First-principles data

Task: estimate the r²SCAN on HSE06 geometries result for an Y_Zr-La_Hf pair in HZO (HfZrO4) (Pc, no. 7) (polar orthorhombic phase, Hf and Zr in alternate (001) planes, charge -1, spin 1/2, about C1 symmetry, nucleus: Hf with 7 O at 2.07 to 2.20 Å, 2.13 Å from the atom with the most spin) (remark: this charge is never the stable one; the defect's images may have set the spin's place; the isotropic part lacks core polarization).
Answer: isotropic ¹⁷⁷Hf hyperfine coupling a -16.0 MHz and axial ¹⁷⁷Hf hyperfine coupling b (A∥ = a + 2b) -0.45 MHz

Q: What does PBEsol on HSE06 geometries give for a W_Hf-C_O pair in baddeleyite-type hafnium oxide (charge -2, spin 1, on the O site with 4 Hf at a mean 2.20 Å, about C1 symmetry, nucleus: Hf with 7 O at 2.03 to 2.27 Å, 3.92 Å from the atom with the most spin) (remark: hardly checked against measurements for such a metal; the isotropic part lacks core polarization)?
A: The isotropic ¹⁷⁷Hf hyperfine coupling a is 7.84 MHz and the axial ¹⁷⁷Hf hyperfine coupling b (A∥ = a + 2b) is -0.26 MHz.